Calculated properties

Zr2CuAs4 in P-4m2; GGA-PBEsol; lowest optical phonon at the zone centre (negative if imaginary): 83.93 cm⁻¹
rhombohedral In2Al5As4Sb3 in R3m; r2SCAN meta-GGA; lowest optical phonon at the zone centre (negative if imaginary): 26.85 cm⁻¹
monoclinic NbSnS4 in P2/m; RPA@r²SCAN (remark: doubtful: the cell and its end members may not have kept one structure); energy of mixing from SnS2 and NbS2 in the P-3m1 structure: 85.11 meV/atom
hexagonal NbC in P-6m2; GW (G₀W₀@PBEsol); calculated band gap: 0.00 eV [observed: NbC (NaCl type, Fm-3m): band gap 0 eV (a metal, no gap)]
BaAl2Se4 in Cccm; GGA-PBEsol; lowest optical phonon at the zone centre (negative if imaginary): 32.07 cm⁻¹; mean lattice thermal conductivity at 300 K: 2.201 W/(m K); mean lattice thermal conductivity at 300 K with a single isotope of each element: 2.232 W/(m K)
trigonal Na2Mg2Si2O7 in P-31m; PET-OMAD-S (machine-learned potential); shear modulus (Hill average): 62.15 GPa; Young's modulus (Hill average): 157.8 GPa; elastic constant C11: 209.2 GPa; elastic constant C12: 70.72 GPa; elastic constant C13: 49.47 GPa; elastic constant C33: 272.2 GPa
cubic Nd3BaN in Pm-3m; PET-OMat-S (machine-learned potential); volume: 29.4 Å³ per atom
monoclinic Hf2TiSe4Te2 in C2/m; HSE06+D3(BJ); density of states within about 0.2 eV of the Fermi level: 0.129 states/eV per atom